Calculations on ordered HfTa$_{0.5}$Nb$_{0.5}$Ge (Immm) (sheared by +4.5% between the [001] and [010] axes) with BEEF-vdW yield a density of electronic states g(E) within roughly 0.2 eV on either side of the Fermi level of 0.476 states/eV per atom, a strain energy E$_{s}$ of 8.818 meV per atom and a τ$_{shear}$ of 3.335 GPa. Calculations on AuAs (P2$_{1}$/m) with HSE06 yield a density of electronic states g(E) within roughly 0.2 eV on either side of the Fermi level of 0.374 states/eV per atom and a mean carrier speed at the Fermi energy of 11.58 10⁵ m/s. Calculations on NbRuIrCo (Pmmm) ((001) biaxial strain, ε = +1.6%) with HSE06 yield a density of electronic states g(E) within roughly 0.2 eV on either side of the Fermi level of 0.475 states/eV per atom, a mean carrier speed at the Fermi energy of 5.834 10⁵ m/s, a strain energy E$_{s}$ of 11.22 meV per atom and a mean biaxial stress (tension positive) of 8.074 GPa. Calculations on AgCu$_{7}$ (P4/mmm) with vdW-DF-cx yield a density of electronic states g(E) within roughly 0.2 eV on either side of the Fermi level of 0.288 states/eV per atom. With r²SCAN, we obtain for NiCuAl (Cmcm) ((010) biaxial strain, ε = -2.4%) a density of electronic states g(E) within roughly 0.2 eV on either side of the Fermi level of 0.291 states/eV per atom, a strain energy E$_{s}$ of 14.71 meV per atom and a mean biaxial stress (tension positive) of -8.878 GPa. With OFR2, we obtain for HfV$_{3}$ (Fm-3m) a density of electronic states g(E) within roughly 0.2 eV on either side of the Fermi level of 1.716 states/eV per atom and a mean carrier speed at the Fermi energy of 3.388 10⁵ m/s. With rVV10, we obtain for Mo$_{3}$N$_{2}$ (R-3m) a density of electronic states g(E) within roughly 0.2 eV on either side of the Fermi level of 0.594 states/eV per atom. Calculations on Au$_{3}$Sn$_{4}$ (C2/m) with mTASK yield a density of electronic states g(E) within roughly 0.2 eV on either side of the Fermi level of 0.319 states/eV per atom. Calculations on HfNb$_{4}$ (C2/m) with optB86b-vdW yield a density of electronic states g(E) within roughly 0.2 eV on either side of the Fermi level of 1.473 states/eV per atom. Calculations on ZrTaAg (P4/nmm) with r²SCAN yield a density of electronic states g(E) within roughly 0.2 eV on either side of the Fermi level of 0.858 states/eV per atom, an isotropically averaged Drude plasma energy of 4.693 eV, an unscreened plasma energy in the basal plane of 5.074 eV, a c-axis unscreened plasma energy of 3.821 eV, a direction-averaged ρλ of 10.21 10⁻¹⁶ Ω m² and a basal-plane resistivity scaling figure of merit (ρ$_{0λ}$) of 8.534 10⁻¹⁶ Ω m². Calculations on Hf6NiGe2 (P-62m) (-1% uniaxial strain along [0001]) with PBEsol yield a density of electronic states g(E) within roughly 0.2 eV on either side of the Fermi level of 0.843 states/eV per atom, a strain energy E$_{s}$ of 0.583 meV per atom and an applied uniaxial stress (σ > 0 for tension) of -1.034 GPa. With MS-B86bl, we obtain for CaPdP (P6$_{3}$/mmc) a density of electronic states g(E) within roughly 0.2 eV on either side of the Fermi level of 0.550 states/eV per atom.